Crystal & Space group & System & Method & Remark & Result \\
\hline
SiC & #186 & boron on the silicon sublattice at the Si core of a basal 90° Shockley partial, 4H polytype, Burgers vector 1/3⟨1-100⟩, line along ⟨11-20⟩, glide plane (0001), core structure: glide set, with the single-period reconstruction, one defect per 12.3 Å of line & r2SCAN & this method missed its lab check in Si & binding energy to the dislocation (positive if they attract, Fermi level 0.51 eV above the valence band) 2.55 eV; binding energy to the dislocation (positive if they attract, Fermi level 2.07 eV above the valence band) 0.91 eV \\
Si & Fd-3m & interstitial Ag at the Lomer edge dislocation, Burgers vector 1/2⟨110⟩, line along ⟨110⟩, glide plane (001), core structure: 5/7 ring, one defect per 15.4 Å of line & HSE06 on r2SCAN geometries & the same calculation in r2SCAN missed its lab check; the crystal between the cell's cores is strongly sheared & binding energy to the dislocation (positive if they attract, Fermi level 0.23 eV above the valence band) 1.27 eV; binding energy to the dislocation (positive if they attract, Fermi level 0.93 eV above the valence band) 1.43 eV \\
GaAs & F-43m & Ti on Ga's site at the As core of the 30° Shockley partial, Burgers vector 1/6⟨112⟩, line along ⟨110⟩, glide plane (111), core structure: glide set, with its core atoms paired along the line, one defect per 16.0 Å of line & HSE06 on r2SCAN geometries & the same calculation in r2SCAN missed its lab check in Si; includes the potential of a charged line, which depends on the cell & binding energy to the dislocation (positive if they attract, Fermi level at mid-gap, charge -2 at the core and 0 in the bulk) 0.45 eV; binding energy to the dislocation (positive if they attract, charge -1) 0.94 eV \\